1. Y6Ir2Te3Se in C2/m: r2SCAN+rVV10 B0 72 GPa
2. CuCoPdO4 in Imma, orthorhombic: r2SCAN+U B0 194 GPa
3. CsMnAs in P4/nmm, tetragonal: r2SCAN+rVV10 B0 25 GPa
4. La2PtAg in P21/m: r2SCAN B0 66 GPa
5. YAgO3 in Pbcm, orthorhombic: r2SCAN B0 120 GPa
6. MgCrIr2 in P4/mmm, tetragonal: r2SCAN B0 193 GPa
7. C2H13B11KNO in C2/m, monoclinic: r2SCAN+rVV10 B0 16 GPa
8. BaCa2Ag2 in Cmc21: r2SCAN B0 26 GPa
9. Ca2Cu3GaAl4 in P-4m2: r2SCAN B0 76 GPa
10. Nb4Rh3Ir in Pmmm: r2SCAN B0 245 GPa
11. Ba2Zn3Ga4Al in P-4m2, tetragonal: r2SCAN B0 54 GPa
12. HfIrAl in Pnma, orthorhombic: r2SCAN B0 178 GPa
13. Y6AgAl in I4/mmm, tetragonal: r2SCAN B0 51 GPa
14. CrAs2 in Pnnm, orthorhombic: r2SCAN B0 96 GPa
15. Er2(C2O4)(HPO3)2·4H2O in P-1, triclinic: r2SCAN B0 52 GPa
16. AuTa2Se6 in C2/m, monoclinic: r2SCAN+rVV10 B0 40 GPa